Simulation summary

compound & space group & system & theory & remark & result \\
\hline
manganese orthogermanate & Pbam & (0 1 0) slab, 13.9 Å thick & GGA-PBEsol & not the ground state & surface energy 0.96 J/m² \\
Hf3Si2 & P4/mbm & - & MS2 & doubtful: it includes the strain energy of another functional's geometry & energy of formation -0.74 eV per atom \\
IrPtGe2 & P21/m & - & HISS & - & density of states within about 0.2 eV of the Fermi level 0.114 states/eV per atom \\
GaAl3N2P2 & Cm & - & r²SCAN & - & lattice constant a 13.02 Å; lattice constant b 3.463 Å; lattice constant c 5.995 Å \\